Simulation summary

transition-state theory on HSE06-D3(BJ)//r²SCAN+rVV10 run on clean stepped Si(001)-2×1 with rebonded SB steps, reaction Si2H6(g) → Si2H5* + H* (dissociative adsorption) at two neighbouring rebonded atoms at a step's foot (bare Si and bare Si), 4.73 nm² surface cell (remark: r2SCAN+rVV10 missed its lab check on barriers; the steps were kept buckled, though a level form with spins is lower in some methods) finished: log10 of the reaction rate per free site in s⁻¹ from the gas at 1 Torr and 1000 °C = 4.3
r²SCAN+rVV10 run on bare bixbyite In2O3(111), etch step CHF3(g) → CHF2 (on 1 O) + F (on 2 In) (CHF3 breaking its C-F bond), 1.78 nm² cell finished: zero-point energy term ΔZPE in the reaction barrier from the adsorbed state = -0.10 eV, ZPE correction to the transition-state energy relative to the separated reactants = -0.08 eV, ΔZPE for reactant adsorption = 0.02 eV, change in zero-point energy from the separated reactants to the product = 0.02 eV
B2GP-PLYP-D3(BJ)//ωB97X-D3(BJ) run on gaseous GaO2, name: gallium dioxide (remark: not checked against measurements) finished: first vertical ionization energy = 10.70 eV, VEA = 3.98 eV, negative-ion vertical detachment energy = 4.24 eV
r²SCAN + T-matrix and Boltzmann transport run on zinc-blende BP [F-43m], Mg_{i}, charge state +2, free-carrier scattering neglected, defect concentration 1 × 10²⁰ cm⁻³, T = 300 K, RTA (remark: this method missed its lab check on dopants that give free carriers) finished: frequency up to which the spectral thermal conductivity integrates to 50% of κ_lat = 3.9 THz, phonon mean free path (MFP) at which cumulative κ reaches 50% of the total = 850 nm
PBEsol + Landauer transport run on asymmetric 60° grain boundary (0 -1 3)/(3 -2 3) in D023 Al3Zr (remark: the same calculation in r2SCAN missed its lab check on pure metals' clean boundaries; a form of nearly equal energy has another resistance) finished: areal resistance = 2.27 fΩ m², R̄ (incident from (0 -1 3) grain) = 47.0 %, R̄ (incident from (3 -2 3) grain) = 50.5 %, areal Landauer conductance = 0.2148 ×10¹⁵ S/m²
RPBE//rev-vdW-DF2 run on the reaction IrH(PF3)2* → IrH(PF3)* + PF3* on Si-terminated IrSi(011) (axes b < a < c) finished: forward activation barrier from the adsorbed reactant = 1.43 eV
LC-ωPBE-D3(BJ)/SMD//B3LYP-D4 run on aqueous cleavage of the Si-C bond of Si(OH)3-C≡CH (a cluster model of a low-k film, as made or after a plasma) by HF2⁻, with 3 extra explicit water molecules and 1 M etchant, via an associative route (remark: this method missed its lab check) finished: ΔG of the product complex vs. separated reactants (25 °C) = -54.3 kJ mol⁻¹
ωB97X-D3(BJ) run on gas-phase insertion pathway from AlH(CH3)2 + SiF2 to AlH(SiF2CH3)(CH3) finished: length of the first reactant's aluminum–carbon bond undergoing reaction = 1.95 Å, first-reactant Mayer bond order for the Al–C bond that undergoes reaction = 1.06, Hirshfeld partial charge on the Al atom of the first reactant = 0.55 e
harmonic transition-state theory on optB88-vdW//rev-vdW-DF2 run on conversion of adsorbed C2H2 and adsorbed oxygen into adsorbed CHC and adsorbed OH on Ru(10-11) (remark: the same calculation in rev-vdW-DF2 missed its lab check on barriers) finished: log10 of the forward rate coefficient in s⁻¹ per surface site at 200 °C, for unit coverages of the reactants = 0.2, log10 of the forward rate coefficient in s⁻¹ per surface site at 300 °C, for unit coverages of the reactants = 2.5, log10 of the forward rate coefficient in s⁻¹ per surface site at 400 °C, for unit coverages of the reactants = 4.1, log10(k_rev/s⁻¹) at 300 °C, per site at unit coverages = 5.0
GGA-PBEsol run on B31 NiSi, Va_{Ni}-Pd_{Ni} complex, minimum-energy geometry along the jump path (remark: a rival form or path lies close; not checked against measurements) finished: P_min, lowest principal value of the elastic dipole tensor Pij (P > 0 for expansion) = -0.5 eV, middle principal value of the elastic dipole tensor Pij (positive = expands the crystal) = 1.3 eV, highest principal component of the elastic dipole tensor, P_max (positive for expansion of the host) = 1.8 eV
rev-vdW-DF2//r²SCAN+rVV10 run on adsorbed TaCl5 on clean MgO(100), not dissociated, surface concentration 0.71E14 cm-2 (remark: not checked against measurements; a bond of the surface opens) finished: adsorbate binding energy Eb (more negative = stronger binding) = -2.39 eV
r2SCAN meta-GGA run on HfSiO4 [I41/amd], Si on Hf's site, charge 0 (remark: such values missed their lab check; the frozen core may make Si's shifts 10 to 20% too large) finished: initial-state chemical shift of the silicon 2p binding energy for one atom 0.0 Å from the centre of the defect, referenced to the perfect lattice = 2.86 eV, initial-state chemical shift of the silicon 2p binding energy for one atom 2.6 Å from the centre of the defect, referenced to the perfect lattice = 0.45 eV, Si 2p binding-energy shift from the defect-free crystal in the initial-state approximation (average of 2 atoms 3.2 Å from the defect center) = 0.34 eV, initial-state chemical shift of the silicon 2p binding energy for one atom 3.5 Å from the centre of the defect, referenced to the perfect lattice = 0.53 eV, initial-state chemical shift of the silicon 2p binding energy for one atom 3.6 Å from the centre of the defect, referenced to the perfect lattice = -0.64 eV